Simulation summary

Calculations on ordered Ge1.5Si1.5N4 [P-6] with HSE06@PBE yield a theoretical largest energy gap near the Fermi level of 4.513 eV and a theoretical ε(lowest unoccupied) − ε(highest occupied) of 4.513 eV.